DFT results

LDA gives an atomically thin sheet of MoSSe (space group Cm, #8) (5L) a theoretical lowest direct bandgap of 1.176 eV.

PBE gives neutral V_Ga in AlGaInAs3 (space group Imm2, #44) (30 atoms per supercell) a mean outward displacement of first-shell atoms from the defect site of -0.182 Å and a displacement d_max of the most displaced host atom of 0.293 Å.

r2SCAN+rVV10 gives Ge substituting for Sb in PdSb2 (space group Pa-3) (12.5% Ge) a mean density of states in a window of roughly ±0.4 eV centred on EF of 0.362 states/eV per atom.

PBEsol gives a (110)-oriented surface of TlCsClI (space group P4mm, #99) (film thickness 6.8 Å) an electron affinity of 1.63 eV.

PBEsol gives an atomically thin sheet of Nb2PdSe5S (remark: doubtful) a workfunction of 5.31 eV.

PBE predicts that a (001)-oriented surface of NiPd2IrGe2 (space group P-4m2, #115) (film thickness 6.4 Å) (remark: doubtful: it includes the strain energy of another functional's geometry) has a surface energy γ of 1.16 J/m².

optB86b-vdW predicts that the (100) surface of Cd4ZnS3Se2 (space group Imm2) (4.1 Å film) has an electron affinity of 3.94 eV.

SevenNet-0 (machine-learned potential) predicts that the (11-20) surface of CaHfO2F2 (space group R3m) (5.5 Å film) has a surface energy γ of 0.61 J/m².

PBE predicts that a (11-20)-oriented surface of Ti2NCl (space group P-6m2, #187) (film thickness 6.0 Å) has a workfunction of 3.21 eV.

r²SCAN gives Mg_Zn (next to 5 Pt and 1 Zn) in Zn3Pt3Ge2 (space group Pm, #6) (substituted fraction x = 1/12) (remark: doubtful: it includes the strain energy of another functional's geometry) a substitution energy of -0.47 eV.

LAK gives a (10-10)-oriented surface of Pb6S5Se (space group P-3m1, #164) (film thickness 7.4 Å) (remark: doubtful: it includes the strain energy of another functional's geometry) a surface energy γ of 0.37 J/m².

PBEsol predicts that a (100)-oriented surface of W3Ti2 (space group C2/m, #12) (film thickness 6.4 Å) has a mean density of states in a window of roughly ±0.2 eV centred on EF of 1.244 states/eV per atom.

PBEsol predicts that a (100)-oriented surface of BiCuOTe (space group P4/nmm, #129) (film thickness 10.0 Å) (remark: doubtful) has a mean density of states in a window of roughly ±0.2 eV centred on EF of 0.092 states/eV per atom.

r²SCAN predicts that a (111)-oriented surface of SnCs2I6 double perovskite (film thickness 13.9 Å) (remark: doubtful: it includes the strain energy of another functional's geometry) has a surface energy γ of 0.06 J/m².

PBEsol predicts that a (100)-oriented surface of TaTiGe2Si2 (space group C2, #5) (film thickness 8.5 Å) has a surface energy γ of 1.92 J/m².

LDA gives a (010)-oriented surface of baddeleyite (ZrO2) (film thickness 10.5 Å) (remark: doubtful: it includes the strain energy of another functional's geometry) a surface energy γ of 2.63 J/m². As measured, ZrO2 (monoclinic, P21/c) has a mean surface energy of 2.9 J/m² (surface enthalpy, hydrated surface, averaged over facets, calorimetry on nanoparticles).